Computed values

| Formula | Space group | Method | Remark | Energy of mixing ΔE$_{mix}$ (reference states: HfGeO$_{4}$ and TiGeO$_{4}$, both in space group Cmmm) [meV per atom] |
|---|---|---|---|---|
| HfTiGe2O8 | Immm | DFT-PBE | doubtful: it includes the strain energy of another functional's geometry | 4.659 |